According to r²SCAN+rVV10, In2Se3 [R3m, no. 160] has a binding energy of the indirect exciton with the ions' screening of 0.0097 eV, a binding energy of the lowest exciton with the ions' screening of 0.0097 eV, a radius of the lowest exciton with the ions' screening of 57.9 Å, a share by which the ions weaken the lowest exciton's binding of 54 % and a phonon energy under which nine tenths of the ions' screening lies of 32 meV.